Simulation summary

formula  space group  method  remark  total energy with respect to the P-3m1 structure (form 1) [meV atom⁻¹]
strontium yttrium sulfide (SrY2S3)  Immm, #71  HSEsol  doubtful: it includes the strain energy of another functional's geometry  34.81